Computed values

## GaAlSb2 (P-4m2)
r2SCAN results
computed electronic band gap: 0.74 eV

## B2 RuGa
r2SCAN results
density: 10.52 g cm⁻³
energy above the convex hull of competing phases: 5 meV atom⁻¹
atomisation energy per atom: 4.89 eV per atom
electronic DOS g(E_F): 0.88 per eV per atom

## cubic MgMo2O4 (No. 227), u: 4.2, j: 0.64, double counting: following, bands: pbesol, kelvin: 600
PBEsol+DMFT at 600 K with U = 4.2 eV and J = 0.64 eV results
magnetic-ion PDOS normalized to the total DOS at the poorer DMFT gap edge (0 when the gap is absent or determined by a wide band): 84 %

## orthorhombic Ca3C3Cl2 (No. 63)
r2SCAN results
density: 2.55 g cm⁻³
energy above the convex hull of competing phases: -48 meV atom⁻¹
atomisation energy per atom: 5.21 eV per atom